When Ti in place of one Si atom 4.5 Å below the Si-terminated IrSi(011) surface (axes b < a < c) is calculated with BEEF-vdW on rescaled rev-vdW-DF2 geometries (remark: the same calculation in rev-vdW-DF2 missed its lab check on pure metals; a whole plane shifted sideways, so it may depend on the slab's size), the substitutional energy of Ti at the Si site (μ_Ti and μ_Si from the pure solids) is 0.41 eV.

We ran r2SCAN+rVV10 on polar orthorhombic (Pca21) ZrO2 with La on 6.25% of the cation sites and F on 3.12% of the anion sites (fully relaxed Zr30La2O62F2 supercell, one special quasi-random structure) (remark: not checked against measurements) and found that its a-axis lattice constant is 5.308 Å, its b-axis lattice constant is 5.104 Å and its lattice constant c is 5.130 Å.

When a free-standing (110) slab of tetragonal (P42/nmc) ZrO2 with 4 cation layers (both surfaces with 2 × (2 F in place of one O) per 26 Å² cell each, indexed to a 3.6 Å × 3.6 Å × 5.2 Å cell) is calculated with LDA on r2SCAN+rVV10 geometries (remark: not checked against measurements; the film left that phase as it relaxed, and what it became depends on the search), the excess energy normalised to surface area, averaged over both sides, taking the crystal and free HF and H2O at 0 K as zero is -1.574 J m-2, the E_rel w.r.t. bulk monoclinic P21/c, HF(g) and H2O(g) at 0 K is -595.0 meV per cation and the absolute difference in E_vac between the top and bottom surfaces is 0.00 eV.

We ran LAK on r2SCAN geometries on an O atom (bonded to 3 Ga at 1.81 to 1.90 Å) in non-crystalline In–Ga–Zn oxide with [In]:[Ga]:[Zn] = 1:4:1 (non-defective cell, melt-quench realization 2) (remark: such values missed their lab check; a learned potential made the glass) and found that its nuclear quadrupole coupling constant C_Q of ¹⁷O is 5.14 MHz.

We ran r2SCAN on HSE06 geometries on a defect pair of a substitutional N impurity at the O site and interstitial H in rutile GeO2 [#136] (charge +1, spin 1/2, about Cs symmetry, nucleus: N with 3 Ge at 1.90 to 1.95 Å, part of the defect and with the most spin) (remark: in a test radical the isotropic part was over 25% off the all-electron value) and found that its isotropic part of the nitrogen-14 hyperfine tensor is 61.5 MHz and its ¹⁴N dipolar HFCC A_dip (A∥ = A_iso + 2A_dip) is 42.0 MHz.

When W on Ni's site in Ni2Si [Pnma] (the 4c Ni site whose nearest neighbor is Si at 2.29 Å) is calculated with DFT (PBEsol) (remark: not checked against measurements), the formation energy above that of the most favorable W site, at the Ni-rich extreme where the formation energy of a native defect falls to zero is 0.85 eV, the formation energy above that of the most favorable W site, at the Si-rich extreme where the formation energy of a native defect falls to zero is 0.50 eV and the ΔEf relative to the most stable W site (midpoint chemical potentials) is 0.50 eV.

We ran PBEsol on HSE06 geometries on Al on Si's site next to interstitial Fe in diamond cubic Si [Fd-3m] (charge 0, spin 3/2, about Cs symmetry, nucleus: Si with 3 Si at 2.35 to 2.36 Å, 1 Al at 2.49 Å and 1 Fe at 2.68 Å, 2.68 Å from the atom with the most spin) and found that its N↑ − N↓ in the atom's Voronoi cell is 0.060 electrons.

When a Zn atom (bonded to 4 O; 2.54 Å from the defect) at an O vacancy (charge 0; the missing O was bonded to 1 In and 3 Zn; nearest metals In at 1.9 Å, Zn at 2.0 Å, Zn at 2.5 Å, Zn at 2.6 Å and Zn at 3.3 Å) in amorphous InZnO_x (In/Zn = 1/2) is calculated with HSE06 on r2SCAN geometries (remark: such values missed their lab check; a learned potential made the glass; the structure isn't a minimum in HSE06; includes a lasting rearrangement of the glass), the QCC C_Q for Zn-67 is 35.1 MHz.

We ran DFT (r2SCAN) on a Ga atom (bonded to 5 O at 1.83 to 2.07 Å) in amorphous GaZnO_x (Ga/Zn = 5/1) (non-defective cell, melt-quench realization 1) (remark: such values missed their lab check; a learned potential made the glass) and found that its ⁷¹Ga quadrupolar coupling constant C_Q is -24.4 MHz and its asymmetry parameter η of the electric field gradient tensor is 0.50.

We ran CCSD(T)//ωB97X-D3(BJ) on dissociative electron ionisation of an isolated SnI4 molecule into SnI3⁺, atomic iodine and 2 outgoing electrons (remark: not checked against measurements) and found that its Eth (thermochemical, 0 K) is 9.88 eV.

When a defect pair of a missing N atom and interstitial H in GaN (total magnetic moment 0 μB for q = +2 and 1 μB for q = +1) is calculated with hybrid DFT (HSE06) (remark: one charge is never the lowest (negative U); one vibration describes it poorly; such barriers missed their lab check, and real ones can be far lower), the classical activation energy for hole capture at charge +1, from the CC diagram is 0.66 eV.

We ran r2SCAN+rVV10 on wz-AlN with a cation-site B concentration of 8.33% ((0001) film, in-plane biaxial strain +1%, a single quasi-random Al44B4N48 configuration, best (lowest) unconstrained path found for reversing P in 48 f.u.) (remark: not checked against measurements) and found that its polarization reversal barrier is 81.9 meV per formula unit.

When calcium- and hafnium-codoped wurtzite GaN, with 8.33% and 8.33% of cation sites occupied, respectively ((0001) thin film under 0% biaxial strain, one quasirandom Ga40Ca4Hf4N48 supercell, monodomain state) is calculated with DFT (r2SCAN) (remark: not checked against measurements), the C11 is 297 GPa, the C12 is 130 GPa, the C13 is 106 GPa, the C33 is 297 GPa and the C44 is 81 GPa.

When interstitial N in 4H-SiC (in the most stable geometry along its diffusion pathway) is calculated with hybrid DFT (HSE06) (remark: a rival form or path lies close; not checked against measurements), the minimum principal component of the elastic dipole tensor, charge state -1, Fermi level at the valence band maximum (positive for expansion) is 5.8 eV, the median eigenvalue of Pij for q = -1 and EF = Ev (positive = lattice expansion) is 6.6 eV and the largest elastic dipole eigenvalue at charge -1, Fermi energy at the valence-band maximum (positive if the lattice expands) is 33.6 eV.

When a 4-layer stack of MoSe2 in AbA BaB AcA CaC stacking (sites lettered from the bottom, anions in capitals) is calculated with optB86b-vdW (remark: not checked against measurements), the VBM relative to the vacuum level above is -5.230 eV and the E_CBM w.r.t. the vacuum above the top surface is -4.277 eV.

When an O atom (bonded to 1 In and 3 Ga; 3.21 Å from the defect) at an O vacancy holding one H (charge +1; as H on metal; the missing O was bonded to 2 Ga and 1 Zn; nearest metals Ga at 1.8 Å, Zn at 2.0 Å, Ga at 2.8 Å, Zn at 3.2 Å and In at 3.3 Å) in amorphous-phase InGaZnO4 is calculated with HSE06 on r2SCAN geometries (remark: such values missed their lab check; a learned potential made the glass), the nuclear quadrupole coupling constant C_Q of ¹⁷O is -3.68 MHz.